DFT results

non-crystalline InGaZnO<sub>4</sub>, O atom (bonded to 2 In and 1 Ga; 3.86 Å from the defect) at an O vacancy (charge +2; the missing O was bonded to 1 In, 1 Ga and 2 Zn; nearest metals Zn at 2.2 Å, Zn at 2.4 Å, In at 2.4 Å, Ga at 3.0 Å and In at 3.6 Å) / r²SCAN (remark: not checked against measurements; a learned potential made the glass; includes a lasting rearrangement of the glass; without the cell's charged background, about 0.2 eV higher per unit of positive charge; with the core hole its sign may differ) / initial-state ΔBE(O 1s) vs. the O mean in the defect-free film -0.25 eV / initial-state oxygen 1s core-electron binding energy minus that of the same atom without the defect -0.25 eV